MgSc4C2S (P-6m2) by DFT (r2SCAN) => lattice constant a 3.390 Å, lattice constant c 14.13 Å
MgPbS₂ (R-3m), Al incorporated on the Pb sublattice, substituted fraction x = 1/16 by DFT (r2SCAN) => lattice constant a 3.899 Å, lattice constant c 19.87 Å, mean distance from the doped site to its 6 nearest neighbours 2.529 Å, change in volume per atom -1.087 %
Mg6In2N (Fm-3m) by DFT (r2SCAN) => lattice constant a 8.836 Å
Ta5Co (Cmmm) by DFT (r2SCAN) => lattice constant a 4.606 Å, lattice constant b 13.33 Å, lattice constant c 3.258 Å, density 15.99 g/cm³, mean distance to the nearest neighbour 2.711 Å, shortest distance between two atoms 2.673 Å